First-principles data

TASK predicts that MnTlSn (space group I4mm, tetragonal) has a total magnetic moment per atom of 1.4 μB per atom. PBEsol gives Cr2RuIr5 (space group I4/mmm, tetragonal) a total magnetic moment per atom of 0.2 μB per atom. r2SCAN+rVV10 predicts that Sr2CrNbO6 (space group C2/m, monoclinic) (+2% uniaxial strain parallel to [010]) (remark: not the ground state) has a total magnetic moment per atom of 0.3 μB per atom. r2SCAN gives Hf2CrN (space group Immm, orthorhombic) (cell parameters taken from Hf2TiN) a total magnetic moment per atom of 0.6 μB per atom.